Calculated properties

According to GGA-PBEsol, Na3Fr2BrCl4 [Cm] (remark: doubtful) has a hole conductivity effective mass (directional harmonic mean) of 1.819 m0.
At the r2SCAN+D3(BJ)-ATM level, Ca3AlGa2Si2NbO14 [C2] shows a calculated Eg^dir of 4.370 eV.
According to HSE06, Sn2MgO3 [Pmm2] has a calculated band-gap energy of 0.89 eV.
According to GGA-PBEsol, BiInF4 [C2/c] has a cell volume per atom of 19.8 Å³ per atom.